| crystal | symmetry | functional | maximum on-site magnetic moment [μ_B] | saturation magnetic polarisation J_s [T] | absolute spin polarisation at the Fermi level [%] | FM stabilisation energy against the most favourable competing order [meV per magnetic atom] |
|---|---|---|---|---|---|---|
| Mn4GaAl5 | P4/mmm | DFT (r2SCAN) | 3.19 | 0.00 | 0.00 | -29 |